DFT results

PBEsol + Landauer transport gives the junction of (111)-oriented fcc aluminum with (110)-oriented C11b-phase WSi2 (listed from the bottom up, matched at 7:3 surface cells, strained by up to 2.6%, each crystal's close-packed rows turned from the last one's by 19°) (remark: the same calculation in r2SCAN missed its lab check on sharp joins of pure metals; an idealized interface; sensitive to the cell, as the crystal has few channels) a Sharvin-corrected specific resistance of 6.55 fΩ m², a R̄ (incident from bottom Al) of 93.1 %, a ⟨R⟩ from the top WSi2 side of 32.0 % and a Landauer conductance per unit area of 0.09556 ×10¹⁵ S/m².
RPBE on rescaled r²SCAN geometries (VASP) gives interstitial F at the intrinsic stacking fault on (111) in Al (Fm-3m) (remark: not checked against measurements) a ΔE_seg, most favourable site in the fault, negative values favouring segregation of -0.013 eV.
r²SCAN-D4/SMD//B3LYP-D4 predicts that the solution-phase reaction HF + Y(OH)2(OY(OH)2(H2O))(H2O) → YF(OH)2(H2O) + Y(OH)3(H2O) (H2O solvent) (undissociated molecules at 1 mol/L in pure water, no explicit solvent) (remark: checked against only a few measurements; the continuum hydrates HF too weakly) has a ΔG at 25 °C of -26.9 kJ/mol.
r2SCAN predicts that a-In-Ga-O (In:Ga = 2:1) containing an O_i defect (charge -1, with O bonded to Ga at 1.96 Å, Ga at 2.10 Å, In at 2.25 Å) (remark: a learned potential made the glass) has a Bader charge of that O of -0.95 e.
ωB97M-V//ωB97X-D3(BJ) gives the breakup of the free negative ion IrH2Cl2⁻ into IrHCl2⁻ and H fragments (remark: not checked against measurements) a D(0 K) of 2.72 eV.
optB88-vdW//rev-vdW-DF2 predicts that the reaction CH2CH* → CH2C* + H* on Ru(10-15) (remark: the same calculation in rev-vdW-DF2 missed its lab check) has a forward activation barrier from the adsorbed reactant of 0.22 eV.
a collision-limit estimate on r²SCAN-D4//PBE0-D3(BJ) gives the gas-phase reaction Mo(PhEt)2 → Mo(PhEt) + PhEt (PhEt: ethylbenzene) (remark: not checked against measurements) an upper bound on log10(k∞/s⁻¹) at 200 °C of -18.3, an upper bound on log10(k∞/s⁻¹) at 300 °C of -11.5 and an upper bound on log10(k∞/s⁻¹) at 400 °C of -6.7.
r²SCAN + defect scattering theory predicts that off-center O on Si's site in CoSi (P213) (remark: not checked against measurements; only the initial slope, as a whole at.% may add far less; it's magnetic in only some functionals; may not be converged with the cell's size) has a dilute-limit defect resistivity per at.% of 1500 μΩ cm per at.%.
ωB97M-V//ωB97X-D3(BJ) predicts that the gas-phase dissociative ionization e⁻ + NI → N⁺ + I + 2 e⁻ (remark: not checked against measurements) has a thermochemical onset at 0 K of 16.08 eV.
r2SCAN gives an O atom (bonded to 1 In and 2 Zn; 2.83 Å from the defect) at interstitial H (charge -1; as H on metal; nearest metals Zn at 1.6 Å, Zn at 1.7 Å, In at 2.3 Å, Ga at 3.3 Å and Zn at 3.5 Å) in amorphous InGaZnO4 of low density (5.53 g/cm³) (remark: such values missed their lab check; a learned potential made the glass; usually not the lowest form at this charge) a ¹⁷O quadrupolar coupling constant C_Q of 4.33 MHz and a ηQ of 0.82.
ωB97M-V/SMD//B3LYP-D4 gives the aqueous cleavage of the Si-H bond of Si(GeH3)3-H (a cluster model of SiGe) by F⁻ (3 further explicit waters, etchant at 1 mol/L, associative path) (remark: this method missed its lab check) an electronic energy change on forming the reactant complex from the isolated reactants of -25.1 kJ/mol, an electronic energy of the Si–F bond-forming first transition state with respect to the separated reactants of 8.3 kJ/mol, a ΔE_elec of the intermediate (adduct) vs. separated reactants of -11.4 kJ/mol, an Eel(TS2, Si–H breaking and H transfer) − Eel(separated reactants) of 72.3 kJ/mol and an electronic energy of the product complex relative to the isolated reactants of -48.9 kJ/mol.
HSE06-D3(BJ)//r²SCAN+rVV10 predicts that the etch step *Sr + *OH + HF(g) → *Sr-F + H2O(g) (HF turning OH into H2O, with its F going to Sr; once the site has reacted with 1 HF) on (001)-oriented tetragonal SrTiO3 with a clean SrO-terminated surface (1.21 nm² cell) (remark: not checked against measurements; a higher saddle may lie on the way; a lower path may exist; the saddle covers only a later part of the step; the saddle covers only part of the step) has an activation energy of the reverse reaction, measured from the adsorbed products of 0.30 eV.